Within revTPSS, CuPd3Ca4 [Pmm2, #25] is found to have an E_f of -0.42 eV per atom.
Within r²SCAN, Ag24NiSb7O32 [C2] is found to have an E_f of -0.72 eV per atom.
Within r²SCAN, Au32C [Pm-3m] (no spin) is found to have an E_f of 0.14 eV per atom.
BeSrS2 [I-42d, #122] was studied in HSE, where its E_f equals -1.60 eV per atom.